Simulation summary

Formula, Space group, Case, Functional, Result
trigonal Fe₅Sn, P3̄m1, -, WC, density of states within about 0.2 eV of the Fermi level 0.821 states/eV per atom; spin polarisation near the Fermi level -21.91 %; largest spin moment on one atom 2.405 μB
monoclinic Ni₆Ga₂Zn, C2/m, -, PET-OMat-S (machine-learned potential), lowest optical phonon at the zone centre (negative if imaginary) -69.32 cm⁻¹
tetragonal MnFe₈Co₃Pt₄, P4mm, -, PET-OMat-S (machine-learned potential), formation energy -0.09 eV per atom
C6H4BCl3N2Se, C2/m, at 1.5 GPa, r2SCAN+D3(BJ), mean electron effective mass 2.54 electron masses